Calculations on BP with 10^19.6 beryllium dopant atoms per cubic centimetre, synthesized at 1100 °C with the anion share set to 0.35 with HSE (25% exact exchange, 33% in cubic BN) defect energies in mass action yield a log₁₀ of the valence-band hole concentration in cm⁻³ of 19.60, a log₁₀ solid solubility (cm⁻³) of 18.99 and a supersaturation of the dopant of 0.349 eV. With VASP (PBEsol with hybrid band edges), we obtain for a crystal of CuGaSe2 grown at anion share 1, copper share 1 and a temperature of 900 °C, with lithium doping of 10^17.2 per cm³ a log₁₀ of the valence-band hole concentration in cm⁻³ of 18.48, a log₁₀(compensating charge density/cm⁻³) of 20.46 and a supersaturation of the dopant of -1.09 eV. Calculations on GaSe, doped with 10^18.5 cm⁻³ Mg, grown at 900 °C with anion share 0.7 with our DFT code (r2SCAN) yield a log₁₀ of the valence-band hole concentration in cm⁻³ of 17.67, an acceptor ionisation energy of 0.142 eV, a log₁₀(compensating charge density/cm⁻³) of 17.04 and a supersaturation of the dopant of 0.477 eV. With VASP (PBEsol), we obtain for arsenic-doped WS2 with a dopant concentration of 10^17.1 cm⁻³, annealed at 425 °C after growth at 600 °C, an anion share of 0.3 and a hydrogen partial pressure of 10^−3.5 bar (remark: hydrogen from H2 or its compound with the anion, whichever gives it the lower chemical potential) a log₁₀ of the valence-band hole concentration in cm⁻³ of 16.87 and a supersaturation of the dopant of -0.204 eV.